PBEsol ΔSCF on r2SCAN+rVV10 geometries run on bare (0001) surface of α-Al₂O₃, surface Al atom (bonded to 5 O; 1.5 Å below the adsorbate-free surface's top heavy atom) beside reacted SiI4 (split into I3Si (on Al and O) and I (on Al)), 0.73 nm⁻² coverage (remark: its lab check passed, but had no case like this; other products may be lower) finished: XPS chemical shift of Al 2p3/2 from the substrate component = 0.39 eV